Compound; Space group; Case; experiment; Functional; Remark; Result
GaLiTe2; P3m1; -; GaLiTe2 (chalcopyrite, I-42d): band gap = 2.31 eV; HSE06; -; computed band gap 0.42 eV
Y2LaN3; P61; -; -; HSE06; -; computed band gap 1.90 eV
K3BiS3; P213; -; -; r²SCAN; -; energy of formation -1.14 eV per atom
GaNi15W2Sb2; R-3m; -; -; r²SCAN; -; volume 11.9 Å³ per atom
V2SnI6; R3m; ion: I, by: vacancy, directions: 1; -; r2SCAN+rVV10 (on a learned potential's structures, which DFT didn't relax again where its forces were small, with any size correction from that potential's own relaxations); here with no correction for the supercell's size; migration barrier for I by vacancies along the easiest path 1.75 eV
Ba5SiB2N6; Imm2; neutral missing Ba atom; -; r2SCAN+rVV10; -; change of the net moment by a vacancy 2 μB
CdPd; P4/mmm; (101) face; -; r²SCAN; -; surface energy 1.09 J/m²
HfMgLu2N4; I4/mmm; -; -; r²SCAN; -; volume 12.3 Å³ per atom
rock salt PaC; -; -; -; r²SCAN; -; computed band gap 0.00 eV
HgRh2Se4; Fd-3m; -; -; the study of doping limits (r2SCAN+rVV10, against HSE06's band edges); -; "p-type doping limit above the valence-band top -0.09 eV; n-type doping limit below the conduction-band bottom -0.10 eV"
Zr3GaN2; P63/mmc; (10-12) face; -; r²SCAN; -; surface energy 1.73 J/m²
SnF2; I4mm; -; -; r²SCAN; -; net moment 0.00 μB per atom
Re2Ta3Mg2Na; P4/mmm; -; -; r²SCAN; -; "shear modulus 40 GPa; Young's modulus 99 GPa"
Ca7Sc2O10; C2/m; -; -; HSE06; -; computed least direct gap 5.45 eV
Pb4Nb6Hf4MgC8; P2/m; (001) face; -; r²SCAN; -; surface energy 0.46 J/m²
Tl2C3N6; R-3c; -; -; HSE06; -; volume 15.5 Å³ per atom